PBE0-D3(BJ)/SMD//B3LYP-D4 predicts that aqueous-phase Ge–H scission of GeF3-H by HF (3 extra explicit H2O, [etchant] = 1 M, associative pathway) (remark: this method missed its lab check) has a Gibbs energy of the reactant complex relative to the separated reactants (25 °C) of 30.5 kJ/mol, a Gibbs energy of the first intermediate relative to the separated reactants (adduct, 25 °C) of 14.9 kJ/mol, a Gibbs energy of the second transition state relative to the separated reactants (Ge-F forms and H transfer, 25 °C) of 60.2 kJ/mol, a Gibbs energy of the second intermediate relative to the separated reactants (adduct, 25 °C) of 18.2 kJ/mol, a Gibbs energy of the third transition state relative to the separated reactants (Ge-H breaks and H transfer, 25 °C) of 86.0 kJ/mol and a Gibbs energy of the product complex relative to the separated reactants (25 °C) of -11.5 kJ/mol. r2SCAN-D4//ωB97X-D3(BJ) predicts that the gas-phase dissociation Si(vinyl)Cl → SiCl + C2H3 (remark: not checked against measurements) has a bond dissociation energy at 0 K of 3.36 eV. transition-state theory on rev-vdW-DF2//r2SCAN+rVV10 predicts that the reaction Hf(NMe2)4 → Hf(NMe2)3* + NMe2* (Hf(NMe2)4 = tetrakis(dimethylamido)hafnium) at a full inhibitor layer of benzotriazole (bound by benzotriazole → C6H5N3*; 2.0 per nm²) on bare W(110) (1.48 nm² cell, gas at 10 Pa) (remark: not checked against measurements; with estimated vibrations) has a log10 of the rate constant of the reaction from the adsorbed state in s⁻¹ (250 °C) of -9.4. DFT-PBEsol predicts that Hf0.5Zr0.5O2:Al (Pca2₁, 6.25% cation-site substitution, 1.56% of O sites vacant for charge balance) (0 GPa, Hf15Zr15Al2O63 quasirandom supercell, single configuration) (remark: not checked against measurements) has a calculated band gap (counting any defect levels) of 3.60 eV. rev-vdW-DF2//r2SCAN+rVV10 gives the reaction 1/2 O2(g) → O(surface) on bare NiAl(110) following oxygen adsorption, 8.7 × 10¹⁴ cm⁻² O added (cell area 0.92 nm²) (remark: r2SCAN+rVV10 missed its lab check; a rebuilt layer, which a real surface needn't reach; r2SCAN+rVV10's magnetism here may be an artefact) a mean reaction energy (from zero up to this coverage) of -3.72 eV and a mean reaction energy (from 4.3 per nm² up to this coverage) of -3.92 eV. rev-vdW-DF2 predicts that a vacancy of W beside a vacancy of S in free-standing monolayer 2H-WS2 has a most stable charge with Fermi level in mid gap of 0.00 e. HSE06 on r2SCAN geometries predicts that an O atom (bonded to 3 In and 1 Zn; 3.39 Å from the defect) at an O vacancy holding two H (charge +2; as one H on metal and a hydroxyl; the missing O was bonded to 3 In; nearest metals In at 2.0 Å, In at 2.2 Å, In at 2.2 Å, Ga at 3.0 Å and Zn at 3.1 Å) in amorphous 4:2:3 indium-gallium-zinc oxide (remark: such values missed their lab check; a learned potential made the glass) has a quadrupole coupling C_Q of ¹⁷O of -2.98 MHz. scalar-relativistic MP2 gives an isolated pair of neutral Li and Ba atoms (lowest electronic state found, relative to the separate atoms) (remark: not checked against measurements) an interaction energy (1.5 Å apart) of 9.532 eV, an interaction energy (1.6 Å apart) of 7.079 eV, an interaction energy (1.8 Å apart) of 4.203 eV, an interaction energy (2 Å apart) of 2.814 eV, an interaction energy (2.2 Å apart) of 2.106 eV and an interaction energy (2.4 Å apart) of 1.501 eV. PBE0-D3(BJ) on r2SCAN+rVV10 geometries gives one CO2 molecule in porous organosilicate glass (SiCOH) with two methyl groups to three Si (modelled as Si27C18O45H54) (at one cell's bottleneck, centred 2.5 Å from the nearest atom of the undisturbed glass, closest contact O to H 2.64 Å) (remark: not checked against measurements; the glass is a bond-switching model; one of the path's saddles is unconfirmed, so the barrier may be too low) a barrier to permeation (highest point of the easiest path through the glass, relative to the free gas) of -0.24 eV and a barrier to diffusion (highest point of the easiest path through the glass, relative to the lowest site) of 0.11 eV. rev-vdW-DF2//r2SCAN+rVV10 gives bis(ethylbenzene)molybdenum adsorbed on a full inhibitor layer of ethanol (bound by EtOH → C2H5O* + ½ H2; 5.9 per nm²), less one molecule per cell, on Mo (110), bare (supercell area of 1.54 nm²) (remark: not checked against measurements; the reference layer relaxed to a lower form) a molecular adsorption energy (negative if bound) of -0.63 eV. PBEsol on rescaled r2SCAN geometries gives a free-standing (0001) slab, 4.97 nm thick, of tungsten carbide (P-6m2, #187) (35-atomic-layer slab, W termination on both surfaces, 300 K, current ∥ [11-20]) (remark: not checked against measurements) a ballistic conductance per width of 20.8 G₀/nm, a ballistic conductance per cross-sectional area of 0.326 ×10¹⁵ S/m², a ratio to the bulk's ballistic conductance per area of 1.07 and a ratio to the bulk's conductivity (at the same constant relaxation time) of 1.08. ωB97M-V/SMD//B3LYP-D4 with 12 explicit outer waters gives the reaction of [WO2(OH)2(H2O)2] with C2H4O3 in water to give [WO(C2H2O3)(OH)2(H2O)] and 2 H2O (ligand, in any protonation state: glycolate) (remark: not checked against measurements, and ωB97M-V/SMD's mean absolute error on binding constants is 1.8 log units) a log10 of the equilibrium constant at 25 °C of 5.9 and a standard Gibbs energy of reaction at 25 °C of -33.8 kJ/mol. r2SCAN+rVV10 on rev-vdW-DF2 geometries gives an ordered monolayer of the alkene C20H40 (Si-H* + R-CH=CH2 → Si-CH2CH2R*, R = octadecyl) on Si(111) with every atop Si site capped by one H atom (areal density 3.13 nm⁻², 2-molecule supercell) (remark: this kind of calculation missed its lab check; such changes were mostly too negative) a change in work function on coating (the step in the vacuum level, with no band bending) of -0.68 eV. a collision-limit estimate on ωB97M-V//PBE0-D3(BJ) predicts that the gas-phase reaction YCp2Ph → YCp2 + Ph (remark: not checked against measurements) has a log10 of an upper bound on the high-pressure rate constant in s⁻¹ (200 °C) of -19.9, a log10 of an upper bound on the high-pressure rate constant in s⁻¹ (300 °C) of -13.1 and a log10 of an upper bound on the high-pressure rate constant in s⁻¹ (400 °C) of -8.3. LAK gives Li2PtGa (F-43m, #216) (remark: not checked against measurements) a Fermi surface area summed over both spins of 35.6 Å⁻², a mean Fermi velocity of 10.3 ×10⁵ m/s and a density of states at the Fermi level of 0.322 states/(eV atom). r2SCAN-D4/SMD//B3LYP-D4 gives the aqueous Si(OSiH3)2(NH2)-OSiH3 + HF + H3O⁺ reaction (Si–O cleavage, silicon oxynitride cluster model) (3 more waters included explicitly, 1 mol dm⁻³ etchant with its components already associated, proceeds associatively) (remark: this method missed its lab check; the change with temperature is unreliable; probably overstates the barrier, as another protonated group would leave first) a log10 of the Eyring rate per bond in s⁻¹ (80 °C, 1 mol/L of preassociated etchant) of 6.8. DFT-HSE06 predicts that substitutional F on the C site in 4H-silicon carbide (4H polytype, charge +2, spin 1/2, on the quasi-cubic site of C, about Cs symmetry, nucleus: Si with 4 C at 1.87 to 1.89 Å, 3.08 Å from the atom with the most spin) (remark: this charge is never the stable one) has a net spin on the atom (in its Voronoi cell) of 0.010 electrons, a net s spin on the atom (in its PAW sphere) of 0.003 electrons, a net p spin on the atom (in its PAW sphere) of 0.001 electrons and a net d spin on the atom (in its PAW sphere) of 0.001 electrons. DFT-r2SCAN predicts that a free-standing 0.84 nm thick (001) film of NiSi (Pnma) (12 atomic layers, both faces Si-terminated and cut 0.59 Å above the next Ni layer, with 5.9 F atoms/nm² adsorbed in an ordered layer on the top face, 300 K, current along [010], by projection on atomic spheres) has a share of the ballistic conductance (on the adsorbed F) of 1.3 %, a share of the ballistic conductance (layer 1 from the top, Si) of 3.3 %, a share of the ballistic conductance (layer 2 from the top, Ni) of 15.4 %, a share of the ballistic conductance (layer 3 from the top, Ni) of 10.2 %, a share of the ballistic conductance (layer 4 from the top, Si) of 3.2 % and a share of the ballistic conductance (layer 5 from the top, Si) of 3.6 %. HISS predicts that substitutional Rh on the Si site in beta-silicon nitride (μ_tot(q = -4) = 1 μB, μ_tot(q = -5) = 0 μB) (remark: an unsure charge correction; such values missed their lab check) has an emission width at 0 K (hole capture at charge -5) of 0.52 eV. r2SCAN+SOC gives Li2RhAl (F-43m, #216) (remark: not checked against measurements) a squared Drude plasma energy of 44.4 eV². RPBE on r2SCAN+rVV10 geometries gives an MFM capacitor at V = 0 (film: Pca21 Hf0.5Zr0.5O2 (111), both electrodes: Ru (0001)) (6 cation planes thick, ordered alloy, at +2% biaxial strain, hcp Ru strained to fit the film, abrupt single-domain model, polarization counted from cubic fluorite) (remark: the same calculation in HSE06 missed its lab check) an electron barrier (interface that the polarization points away from) of 1.66 eV, an electron barrier (interface that the polarization points toward) of 1.82 eV, a hole barrier (interface that the polarization points away from) of 2.42 eV and a hole barrier (interface that the polarization points toward) of 2.25 eV. DFT-PBEsol gives Gd,Nb co-doped antipolar orthorhombic Pbca HfO2 with 12.5% Gd and 12.5% Nb on the cation sites (0 GPa, Hf24Gd4Nb4O64 quasirandom supercell, single configuration) (remark: not checked against measurements) a shortest edge of the pseudocubic cell of 5.021 Å, a middle edge of the pseudocubic cell of 5.079 Å and a longest edge of the pseudocubic cell of 5.239 Å. DFT-r2SCAN gives an N vacancy near the interface of Si3N4 on Si(001) (3.3 Å into the amorphous Si3N4 from interface 2, at a site bonded to 3 Si) (remark: one site in one model; shallow levels aren't counted) a stable charge across the gap of Si of -1 e. scalar-relativistic ωB97M-V gives the Au + Pb system (two neutral atoms in free space) (state: lowest found, energy reference: free atoms) (remark: not checked against measurements; lacks spin-orbit coupling, which matters here) an interaction energy (1.2 Å apart) of 168.7 eV, an interaction energy (1.3 Å apart) of 110.6 eV, an interaction energy (1.4 Å apart) of 71.78 eV, an interaction energy (1.5 Å apart) of 46.42 eV, an interaction energy (1.6 Å apart) of 29.23 eV and an interaction energy (1.8 Å apart) of 10.51 eV. DFT-r2SCAN gives substitutional N at the O site in amorphous InGaZnO4 quenched at 270 K/ps (charge 0, with N bonded to Ga at 1.92 Å, Zn at 2.01 Å, Zn at 2.02 Å, In at 2.25 Å) (remark: a learned potential made the glass) a Bader charge of that N of -1.20 e. r2SCAN + defect scattering theory predicts that substitutional Cl on the Al site in titanium trialuminide (I4/mmm, #139) (Al on 2b sites, Al3Ti prototype (D0_22)) (remark: not checked against measurements) has a residual resistivity in the dilute limit (averaged over directions) of 17.5 μΩ cm per at.%, a residual resistivity in the dilute limit (along a) of 12.7 μΩ cm per at.% and a residual resistivity in the dilute limit (along c) of 27.1 μΩ cm per at.%. r2SCAN+rVV10 predicts that anatase TiO2:Sc (2 Sc replacing Ti, 1 O vacancy, 12-formula-unit cell) (stress-free P1 structure, lowest-energy arrangement identified) (remark: not checked against measurements) has an effective coordination number of Sc of 5.9, a largest displacement of Sc from its ideal site of 0.15 Å and a largest displacement of O from its ideal site of 0.71 Å. DFT-r2SCAN predicts that an In atom (with a share of the trapped electrons; neighbours O at 2.06, 2.17, 2.24 and 2.43 Å; nearest metal Ga at 2.57 Å; 4.96 Å from the defect) at an O vacancy holding one H (charge -1; as H on metal; the missing O was bonded to 2 Ga and 1 Zn; nearest metals Zn at 1.9 Å, Ga at 2.0 Å, Ga at 2.7 Å, Ga at 3.2 Å and In at 3.4 Å) in amorphous 1:3:2 indium-gallium-zinc oxide (remark: a learned potential made the glass; metals trap two of the electrons, and in HSE06 such forms are almost never as stable as charge +1) has a gain of s electrons in the atom's sphere (relative to the same atom without the defect) of 0.15. r2SCAN on r2SCAN+rVV10 geometries gives a C atom (in C12H31AlN3; bonded to 2 H, N and C; C-N 1.51 Å, C-C 1.51 Å; one of 2 alike) of reacted Al(NEt2)3 (turned into C12H31AlN3 (with H from the slab, on O)) on α-cristobalite SiO2(101) surface with 4.9 single silanol groups per nm² (surface concentration Γ = 0.61 nm⁻²) (remark: other products may be lower) a Bader charge of C (ground state) of 0.27 e, a Bader charge of C (with the core hole, counting its charge) of -0.77 e, an adsorbate's gain of Bader electrons with the core hole (which overstates the charge transfer) of 0.07 and a range of the initial-state C 1s shifts over the like atoms (highest less lowest) of 0.09 eV. DFT-HSE06 gives a Zn vacancy with added H near the interface of amorphous HfO2 on amorphous InGaZn4O7 (distance from interface 1 into the amorphous InGaZn4O7: 2.2 Å) (remark: one site in one model; the passivant doesn't stay bonded at the defect; its depth differs with its charge) a net spin moment (charge state -1) of 0.00 μB, a length of the H atom's shortest bond, to O (charge state -1) of 1.012 Å and an intrinsic atomic orbital (IAO) charge of the H atom (charge state -1) of 0.35 e. DFT-r2SCAN predicts that antipolar orthorhombic (Pbca) ZrO2 with Al on 6.25% of the cation sites, Sc on 6.25% of the cation sites and compensating vacancies on 3.12% of the O sites (stress-free, one quasi-random Zr28Al2Sc2O62 cell) (remark: not checked against measurements; a more distorted form of the stress-free polar phase is lower) has an energy relative to the polar Pca21 phase of -1.3 meV per formula unit. transition-state theory on r2SCAN+rVV10 predicts that the reaction RuCp2 → C10H9Ru* + H* (by C-H scission, with the H going to the surface's N; RuCp2 = bis(cyclopentadienyl)ruthenium) at a full inhibitor layer of aniline (bound by aniline → C6H6N* + ½ H2; 4.5 per nm²) on clean (100) surface of TiN (surface cell area 1.78 nm², p = 10 Pa) (remark: not checked against measurements; from a constrained structure, not a true saddle; its electronic state is in doubt; with estimated vibrations) has a log10 of the prefactor of the reaction from the adsorbed state in s⁻¹ (250 °C) of 12.8 and a log10 of the rate constant of the reaction from the adsorbed state in s⁻¹ (250 °C) of -32.1.